Simulation summary

Task: estimate the DFT-r2SCAN result for V6Mo [R-3] (+1.5% biaxial strain in the (0001) plane).
Answer: D(E) averaged from about 0.2 eV below to about 0.2 eV above E<sub>F</sub> 1.412 states/eV per atom, strain-induced change in total energy 3.236 meV/atom and avg. in-plane stress (+ = tension) 2.369 GPa

Q: What does rMS-RPBEl give for ordered Mg<sub>0.75</sub>Hg<sub>0.25</sub>O [P4/mmm, No. 123]?
A: The D(E) averaged from about 0.2 eV below to about 0.2 eV above E<sub>F</sub> is 0.055 states/eV per atom.

Task: estimate the PBEsol+SOC result for Sc3CoIn2 [P4/mmm].
Answer: D(E) averaged from about 0.2 eV below to about 0.2 eV above E<sub>F</sub> 0.525 states/eV per atom, maximum spin magnetic moment on a single atom 0.813 Bohr magnetons and magnitude of the largest atomic orbital magnetic moment 0.040 Bohr magnetons

Task: estimate the MS-B86bl result for intermetallic RhCd [P2<sub>1</sub>3, No. 198] (constrained to the RhSn lattice).
Answer: D(E) averaged from about 0.2 eV below to about 0.2 eV above E<sub>F</sub> 0.952 states/eV per atom

Task: estimate the optB88-vdW result for intermetallic Ca<sub>4</sub>AuZn [P4/mmm, No. 123].
Answer: D(E) averaged from about 0.2 eV below to about 0.2 eV above E<sub>F</sub> 0.904 states/eV per atom

Task: estimate the DFT (LDA) result for intermetallic Ti<sub>3</sub>Mn<sub>2</sub>Fe [P4/mmm, No. 123] (-1.5% equibiaxial strain in (001)).
Answer: D(E) averaged from about 0.2 eV below to about 0.2 eV above E<sub>F</sub> 0.877 states/eV per atom and maximum spin magnetic moment on a single atom 0.000 Bohr magnetons

Task: estimate the DFT-PBEsol result for intermetallic Mg<sub>2</sub>ScPd<sub>2</sub> [C2/m, No. 12] (uniaxial strain ∥ [001]: +1.6%).
Answer: D(E) averaged from about 0.2 eV below to about 0.2 eV above E<sub>F</sub> 0.490 states/eV per atom, strain-induced change in total energy 0.286 meV/atom and applied uniaxial stress (σ > 0 for tension) -0.328 GPa

Q: What does rev-vdW-DF2 give for the lanthanum iron germanide LaFeGe<sub>3</sub> [I4mm, No. 107]?
A: The D(E) averaged from about 0.2 eV below to about 0.2 eV above E<sub>F</sub> is 0.507 states/eV per atom.

Task: estimate the SG4 result for Sc2AlGa [P4/mmm].
Answer: D(E) averaged from about 0.2 eV below to about 0.2 eV above E<sub>F</sub> 0.420 states/eV per atom, mean carrier speed at the Fermi energy 3.964 10⁵ m/s, G<sub>VRH</sub> 39.24 GPa, Young's modulus (Voigt–Reuss–Hill average) 101.4 GPa, elastic tensor component C<sub>11</sub> 169.8 GPa and elastic tensor component C<sub>12</sub> 0.19 GPa

Q: What does DFT-HSE06 give for intermetallic Ti<sub>4</sub>IrAg [P4/mmm, No. 123]?
A: The D(E) averaged from about 0.2 eV below to about 0.2 eV above E<sub>F</sub> is 0.341 states/eV per atom, the G<sub>VRH</sub> is 84.02 GPa, the Young's modulus (Voigt–Reuss–Hill average) is 212.3 GPa, the elastic tensor component C<sub>11</sub> is 304.1 GPa, the elastic tensor component C<sub>12</sub> is 69.90 GPa and the elastic tensor component C<sub>13</sub> is 111.1 GPa.

Task: estimate the TM result for Ti2IrSi2 [Immm].
Answer: D(E) averaged from about 0.2 eV below to about 0.2 eV above E<sub>F</sub> 0.781 states/eV per atom

Q: What does mBEEF give for the hafnium zirconium tantalum nitride Hf<sub>2</sub>ZrTaN<sub>4</sub> [P3m1, No. 156]?
A: The D(E) averaged from about 0.2 eV below to about 0.2 eV above E<sub>F</sub> is 0.331 states/eV per atom.

Q: What does DFT (LDA) give for ordered Sc<sub>2</sub>Al<sub>0.5</sub>Ga<sub>0.5</sub>N [P-6m2, No. 187] (constrained to the Sc<sub>4</sub>InGaN<sub>2</sub> lattice)?
A: The D(E) averaged from about 0.2 eV below to about 0.2 eV above E<sub>F</sub> is 0.572 states/eV per atom.

Task: estimate the AM05 result for B2 CoAl (ε<sub>biax</sub> = +3% in the (111) plane, all other strains zero).
Answer: D(E) averaged from about 0.2 eV below to about 0.2 eV above E<sub>F</sub> 0.566 states/eV per atom, mean carrier speed at the Fermi energy 2.870 10⁵ m/s, strain-induced change in total energy 28.47 meV/atom and avg. in-plane stress (+ = tension) 12.65 GPa

Q: What does DFT-r2SCAN give for intermetallic VRh [Cmmm, No. 65] (uniaxial strain ∥ [001]: -0.8%)?
A: The D(E) averaged from about 0.2 eV below to about 0.2 eV above E<sub>F</sub> is 0.621 states/eV per atom, the mean carrier speed at the Fermi energy is 3.097 10⁵ m/s, the strain-induced change in total energy is 0.995 meV/atom and the applied uniaxial stress (σ > 0 for tension) is -2.660 GPa.

Q: What does DFT-PBEsol give for Y2Ru2Zn [Immm] (+2.4% shear strain between [010] and [100])?
A: The D(E) averaged from about 0.2 eV below to about 0.2 eV above E<sub>F</sub> is 0.845 states/eV per atom, the strain-induced change in total energy is 1.533 meV/atom and the shearing stress is 1.081 GPa.